We ran AM05 on CuCPS (space group R3m, #160) and found that its enthalpy of formation is 0.59 eV/atom.
We ran DFT (PBEsol) on Ba2AgAu4Sb3 (space group P-4m2, #115) and found that its enthalpy of formation is -0.59 eV/atom.
We ran DFT (PBEsol) on Sr3Ag2Zn2Sb4 (space group P-3m1, #164) and found that its enthalpy of formation is -0.62 eV/atom.
When C32H34N2O2Se2 (space group P-1, #2) is calculated with DFT (PBEsol) (remark: doubtful: it includes the strain energy of another functional's geometry), the enthalpy of formation is -0.12 eV/atom.
When MgCd6S7 (space group R3m) is calculated with PET-OMAD-S (machine-learned potential), the enthalpy of formation is -0.75 eV/atom.
When HfTi2Mo2N5 (space group R-3m, #166) is calculated with HSE06 hybrid DFT, the enthalpy of formation is -1.10 eV/atom.
When Na3CrH6 (space group C2/m, #12) is calculated with HSE06 hybrid DFT, the enthalpy of formation is -0.23 eV/atom.
We ran SCAN+rVV10 on RuPtNi2Ge2 (space group P4mm, #99) (remark: doubtful: it includes the strain energy of another functional's geometry) and found that its enthalpy of formation is -0.33 eV/atom.
When WVSSe3 (space group P3m1) is calculated with TM (remark: doubtful: it includes the strain energy of another functional's geometry), the enthalpy of formation is -0.61 eV/atom.
We ran HSE06+D3(BJ) on HfTa2S2Se4 (space group P3m1) (remark: doubtful: it includes the strain energy of another functional's geometry) and found that its enthalpy of formation is -1.13 eV/atom.
We ran HSE06+D3(BJ) on P2Se3 (space group P-3m1, #164) and found that its enthalpy of formation is 0.08 eV/atom.
When Na2InBS4 (space group I-4) is calculated with HSE06 hybrid DFT, the enthalpy of formation is -0.86 eV/atom.
We ran vdW-DF2 on Sn3Te4 (space group C2/m, #12) (remark: doubtful: it relaxed to a cell whose proportions differ from the given one's by over 8%) and found that its enthalpy of formation is -0.22 eV/atom.
When LaAlOSe2 (space group P4/nmm, #129) is calculated with DFT (PBEsol), the enthalpy of formation is -1.96 eV/atom.
When Ti2WCo3AlGe2 (space group Pm, #6) is calculated with r2SCAN meta-GGA (remark: doubtful), the enthalpy of formation is -0.27 eV/atom.
When WTi5ZrN7 (space group R3m, #160) is calculated with SevenNet-l3i5 (machine-learned potential), the enthalpy of formation is -1.48 eV/atom.